crystal & system & theory & remark & transition-state destabilization relative to the clean surface, both energies referenced to the gas (positive = less stable) [eV] \\
\hline
H$_{2}$* dissociation to 2 H* on Rh(111) + 1.9 hfac/nm² & 1.57 nm² cell, hfac: hexafluoroacetylacetonate & rev-vdW-DF2 & this method missed its lab check on clean surfaces' barriers; the clean surface's cell may differ in width & 0.05 \\
reaction Ir(EtCp)(chd)* → Ir(EtCp)* + chd* on Ir(111) precovered with 7.4 O per nm² & 1.61 nm² cell, chd: 1,3-cyclohexadiene & optB88-vdW//rev-vdW-DF2 & the same calculation in rev-vdW-DF2 missed its lab check on clean surfaces' barriers; the clean surface's value is doubtful; DFT didn't follow the whole path; it binds differently on the clean surface & 0.41 \\
I loss from adsorbed SiH$_{2}$I$_{2}$ to give SiH$_{2}$I* and I* on the Co/Si termination of CoSi(100) after preadsorption of 8.5 Cl atoms nm⁻² & slab area 1.17 × 10⁻¹⁴ cm² per cell & RPBE//rev-vdW-DF2 & the saddle has no imaginary mode on a rigid slab; the surface itself rearranges; the layer rearranges into a higher form than its reference, and a lower one may exist; the barrier may be too low, as DFT didn't follow the whole path; it binds differently on the clean surface & 5.12 \\
HCOOH* dissociation to HCOO* + H* on CO/Mo(321) with 9.0 CO species/nm² & slab area 1.11 × 10⁻¹⁴ cm² per cell & rev-vdW-DF2 & this method missed its lab check on clean surfaces' barriers; the layer has a lower arrangement that the search missed; the search may have missed a lower arrangement of the layer & 0.65 \\
reaction Ti(N(CH3)2)4* + H* → Ti(N(CH3)2)3* + HN(CH3)2* on Si-terminated C54-TiSi2(111) precovered with 13.2 H per nm² & slab area 1.82 × 10⁻¹⁴ cm² per cell & r²SCAN+rVV10//rev-vdW-DF2 & the same calculation in rev-vdW-DF2 missed its lab check on clean surfaces' barriers; the layer has a lower arrangement that the search missed; the surface itself rearranges; the layer rearranges into a lower form than its reference; the search may have missed a lower arrangement of the layer; may include a further rebuilding of the surface; the clean surface was searched harder than the layer; the clean surface's cell may differ in width; the clean surface's value is doubtful & 0.96 \\
reaction Ru(acac)2(CO)2* → Ru(acac)2(CO)* + CO* on Ru(0001) precovered with 5.7 CO per nm² & 1.59 nm² cell, acac: acetylacetonate & RPBE//rev-vdW-DF2 & it binds differently on the clean surface & 1.82 \\
splitting of surface-bound SiHCl$_{3}$ into adsorbed SiHCl$_{2}$ and one chlorine adatom on the silicon-terminated (10$\bar{1}$2) face of NbSi$_{2}$ precovered with 5.2 iodine atoms per square nanometer & slab area 1.53 × 10⁻¹⁴ cm² per cell & rev-vdW-DF2 & this method missed its lab check on clean surfaces' barriers; the clean surface's value is doubtful; it binds differently on the clean surface & 1.40 \\
fragmentation of surface-bound Ni(CH$_{2}$CHCH$_{2}$)$_{2}$ into Ni(CH$_{2}$CHCH$_{2}$) and CH$_{2}$CHCH$_{2}$ adsorbates on Si-terminated NiSi$_{2}$(111) after preadsorption of 7.8 × 10¹⁴ Cl atoms/cm² & slab area 1.15 × 10⁻¹⁴ cm² per cell & optB88-vdW//rev-vdW-DF2 & the same calculation in rev-vdW-DF2 missed its lab check on clean surfaces' barriers; the surface itself rearranges; the layer rearranges into a higher form than its reference, and a lower one may exist; it binds differently on the clean surface & 3.09 \\
Al(CH$_{3}$)$_{3}$* → Al(CH$_{3}$)$_{2}$* + CH$_{3}$* on N(CH$_{3}$)$_{2}$-precovered (4.3 nm⁻²) Al/Sc-terminated Al$_{3}$Sc(111) & slab area 1.16 × 10⁻¹⁴ cm² per cell & optB88-vdW//rev-vdW-DF2 & the same calculation in rev-vdW-DF2 missed its lab check on clean surfaces' barriers; the saddle has no imaginary mode on a rigid slab; the layer rearranges into a higher form than its reference, and a lower one may exist; the barrier may be too low, as DFT didn't follow the whole path; it binds differently on the clean surface & 1.11 \\
the reaction Ni(dmap)2* → Ni(CH3N(CH3)CH2C(CH3)O)(dmap)* + H* on Ni/Si-terminated NiSi(111) precovered with 5.2 Cl per nm² & 1.54 nm² cell, dmap: 1-dimethylamino-2-propoxide & RPBE//rev-vdW-DF2 & the layer rearranges into a higher form than its reference, and a lower one may exist; the search may have missed a lower arrangement of the layer; it binds differently on the clean surface & 2.54 \\
reaction HCl* → Cl* + H* on Ni-terminated δ-Ni2Si(100) (axes b < a < c) precovered with 3.8 SiCl per nm² & slab area 1.05 × 10⁻¹⁴ cm² per cell & optB88-vdW//rev-vdW-DF2 & the same calculation in rev-vdW-DF2 missed its lab check on clean surfaces' barriers; the clean surface's value is doubtful & -0.19 \\
the reaction Ti(N(CH3)2)2Cl2* → Ti(N(CH3)2)2Cl* + Cl* on Al-terminated γ-TiAl(110) precovered with 5.8 C2H5 per nm² & 1.37 nm² cell & r²SCAN+rVV10//rev-vdW-DF2 & the same calculation in rev-vdW-DF2 missed its lab check on clean surfaces' barriers; the barrier may be too high, as the path starts above the reactants' lowest state; the surface itself rearranges; the energy of spin polarization is rev-vdW-DF2's; the program warned about an electronic state; the layer rearranges into a higher form than its reference, and a lower one may exist; may include a further rebuilding of the surface; the slab's lower magnetic state isn't used; it binds differently on the clean surface & 2.33 \\